DFT results

Compound  Symmetry  Case  Functional  Work function Φ [eV]
niobium molybdenum sulfide (NbMoS4)  No. 8  2D sheet, 1-layer  r²SCAN  6.16
intermetallic LaCu2In  -  (110)-cut slab, ~7 Å thick  GGA-PBEsol  3.23